r2SCAN run on CaAgSn2 (space group P4/mmm) finished: formation energy = -0.3 eV per atom
r²SCAN+rVV10 run on thallium bismuth indium bromide TlBiIn2Br6 (space group #14) finished: formation energy = -0.8 eV per atom
r2SCAN run on Sr2Ir3CuSb4 (space group P-4m2) finished: formation energy = -0.6 eV per atom
r2SCAN run on Ni2Cu13 intermetallic (space group #2) finished: formation energy = 0.0 eV per atom
r²SCAN+rVV10 run on RaPoO3 (space group P21/m) finished: formation energy = -1.9 eV per atom
r2SCAN run on Sc2Ir3Ga (space group P-3m1) finished: formation energy = -0.9 eV per atom
r2SCAN run on magnesium zirconium nitride MgZr6N (space group #2) finished: formation energy = -0.4 eV per atom
r2SCAN run on Cs2Rb3IrO6 (space group C2/m) finished: formation energy = -1.3 eV per atom
r2SCAN run on CuMoC2O4NH5 (space group #2) finished: formation energy = -0.8 eV per atom
r2SCAN run on MoFeRh6 intermetallic (space group #123) finished: formation energy = -0.2 eV per atom
r2SCAN run on Au3O2(CO3)2 (space group #14) finished: formation energy = -0.7 eV per atom
r2SCAN run on NbIr5 intermetallic (space group #65) finished: formation energy = -0.4 eV per atom
r2SCAN run on sodium lutetium tungsten oxide Na5LuW4O16 (space group #88) finished: formation energy = -2.5 eV per atom
r²SCAN+rVV10 run on C7H7ClO4 (space group #2) finished: formation energy = -0.5 eV per atom
r2SCAN run on platinum aluminum antimonide Pt12Al3Sb (space group #123) finished: formation energy = -0.6 eV per atom
r2SCAN run on MgCrRh4Ga2 intermetallic (space group #123) finished: formation energy = -0.6 eV per atom
r²SCAN+rVV10 run on AgTeSe (space group R3m) finished: formation energy = 0.0 eV per atom
r²SCAN+rVV10 run on bismuth indium tin selenide BiInSn2Se5 (space group #36) finished: formation energy = -0.5 eV per atom
r2SCAN run on V2Rh5Ir intermetallic (space group #38) finished: formation energy = -0.5 eV per atom
r²SCAN+rVV10 run on potassium protactinium plutonium telluride K3PaPu2Te6 (space group #12) finished: formation energy = -1.4 eV per atom
r2SCAN run on strontium palladium gallium silicide SrPdGa2Si (space group #44) finished: formation energy = -0.6 eV per atom
r2SCAN run on TiPd2Ag (space group P4/mmm) finished: formation energy = -0.4 eV per atom
r2SCAN run on Ca2Zn2Sn intermetallic (space group #71) finished: formation energy = -0.4 eV per atom
r2SCAN run on aluminum zirconium nitride AlZr6N4 (space group #63) finished: formation energy = -1.5 eV per atom
r2SCAN run on NaZrO(PO4) (space group #15) finished: formation energy = -2.9 eV per atom
r²SCAN+rVV10 run on barium calcium telluride BaCaTe2 (space group #194) finished: formation energy = -2.0 eV per atom
r²SCAN+U run on CsU(AsO4)2 (space group #164) finished: formation energy = -2.2 eV per atom
r2SCAN run on barium magnesium ruthenium germanide BaMgRu2Ge2 (space group #99) finished: formation energy = -0.4 eV per atom
r²SCAN+rVV10 run on potassium mercury selenide K2HgSe (space group #225) finished: formation energy = -0.9 eV per atom
r2SCAN run on strontium ruthenium oxide SrRuO3 (space group #12) finished: formation energy = -1.9 eV per atom
r²SCAN+rVV10 run on cesium silver copper bromide Cs2AgCuBr4 (space group #70) finished: formation energy = -1.2 eV per atom
r2SCAN run on Zr2MnRh intermetallic (space group #123) finished: formation energy = -0.4 eV per atom